Within DFT (PBE), an ultrathin sheet of Zr$_2$S$_3$Se is found to have an E$_{vac}$ − E$_{VBM}$ of 6.10 eV.
WSSe (space group P$\bar{3}$m1) was studied in vdW-DF-cx, where its enthalpy of formation equals -0.77 eV atom⁻¹.